DFT results

At the r2SCAN+rVV10 level, Cs2LiVS4 (Fddd) shows a one-dimensional r.m.s. amplitude of vibration of cesium atoms at 0 K of 0.053 angstrom, a one-dimensional r.m.s. amplitude of vibration of lithium atoms at 0 K of 0.093 angstrom, a one-dimensional r.m.s. amplitude of vibration of vanadium atoms at 0 K of 0.047 angstrom and a one-dimensional r.m.s. amplitude of vibration of sulfur atoms at 0 K of 0.063 angstrom. At the DFT (r2SCAN) level, cryolite-type Na3GaF6 shows a one-dimensional r.m.s. amplitude of vibration of sodium atoms at 0 K of 0.067 angstrom, a one-dimensional r.m.s. amplitude of vibration of gallium atoms at 0 K of 0.039 angstrom and a one-dimensional r.m.s. amplitude of vibration of fluorine atoms at 0 K of 0.067 angstrom. According to r2SCAN+rVV10, orthorhombic PdS2 (Pbca) has a one-dimensional r.m.s. amplitude of vibration of palladium atoms at 0 K of 0.040 angstrom and a one-dimensional r.m.s. amplitude of vibration of sulfur atoms at 0 K of 0.050 angstrom. At the r2SCAN+U level, Ba2La2Mn4O11 (Cmmm) shows a one-dimensional r.m.s. amplitude of vibration of barium atoms at 0 K of 0.036 angstrom, a one-dimensional r.m.s. amplitude of vibration of lanthanum atoms at 0 K of 0.032 angstrom, a one-dimensional r.m.s. amplitude of vibration of manganese atoms at 0 K of 0.036 angstrom and a one-dimensional r.m.s. amplitude of vibration of oxygen atoms at 0 K of 0.059 angstrom. According to DFT (r2SCAN), Zr6Pt7Al16 (Fm-3m) has a one-dimensional r.m.s. amplitude of vibration of zirconium atoms at 0 K of 0.037 angstrom, a one-dimensional r.m.s. amplitude of vibration of platinum atoms at 0 K of 0.030 angstrom and a one-dimensional r.m.s. amplitude of vibration of aluminum atoms at 0 K of 0.049 angstrom. At the DFT (r2SCAN) level, BaNd2CuO5 (P4/mbm) shows a one-dimensional r.m.s. amplitude of vibration of barium atoms at 0 K of 0.038 angstrom, a one-dimensional r.m.s. amplitude of vibration of neodymium atoms at 0 K of 0.031 angstrom, a one-dimensional r.m.s. amplitude of vibration of copper atoms at 0 K of 0.037 angstrom and a one-dimensional r.m.s. amplitude of vibration of oxygen atoms at 0 K of 0.060 angstrom. At the DFT (r2SCAN) level, Zn2(AsO4)(OH) (Pnnm) shows a one-dimensional r.m.s. amplitude of vibration of zinc atoms at 0 K of 0.045 angstrom, a one-dimensional r.m.s. amplitude of vibration of hydrogen atoms at 0 K of 0.137 angstrom, a one-dimensional r.m.s. amplitude of vibration of arsenic atoms at 0 K of 0.035 angstrom and a one-dimensional r.m.s. amplitude of vibration of oxygen atoms at 0 K of 0.061 angstrom. At the r2SCAN+rVV10 level, Mg3Si2O5(OH)4 (P31m) shows a one-dimensional r.m.s. amplitude of vibration of magnesium atoms at 0 K of 0.050 angstrom, a one-dimensional r.m.s. amplitude of vibration of hydrogen atoms at 0 K of 0.144 angstrom, a one-dimensional r.m.s. amplitude of vibration of silicon atoms at 0 K of 0.041 angstrom and a one-dimensional r.m.s. amplitude of vibration of oxygen atoms at 0 K of 0.056 angstrom. According to DFT (r2SCAN), Ba2PtHfO6 (Fm-3m) has a one-dimensional r.m.s. amplitude of vibration of barium atoms at 0 K of 0.034 angstrom, a one-dimensional r.m.s. amplitude of vibration of platinum atoms at 0 K of 0.023 angstrom, a one-dimensional r.m.s. amplitude of vibration of hafnium atoms at 0 K of 0.026 angstrom and a one-dimensional r.m.s. amplitude of vibration of oxygen atoms at 0 K of 0.057 angstrom. At the r2SCAN+rVV10 level, BaCa5Te6 (C2/m) shows a one-dimensional r.m.s. amplitude of vibration of barium atoms at 0 K of 0.040 angstrom, a one-dimensional r.m.s. amplitude of vibration of calcium atoms at 0 K of 0.056 angstrom and a one-dimensional r.m.s. amplitude of vibration of tellurium atoms at 0 K of 0.041 angstrom. At the r2SCAN+rVV10 level, Ca5Se4S (Immm) shows a one-dimensional r.m.s. amplitude of vibration of calcium atoms at 0 K of 0.051 angstrom, a one-dimensional r.m.s. amplitude of vibration of selenium atoms at 0 K of 0.042 angstrom and a one-dimensional r.m.s. amplitude of vibration of sulfur atoms at 0 K of 0.053 angstrom. According to r2SCAN+U, CrWO4 (Cmmm) has a one-dimensional r.m.s. amplitude of vibration of chromium atoms at 0 K of 0.035 angstrom, a one-dimensional r.m.s. amplitude of vibration of tungsten atoms at 0 K of 0.025 angstrom and a one-dimensional r.m.s. amplitude of vibration of oxygen atoms at 0 K of 0.051 angstrom.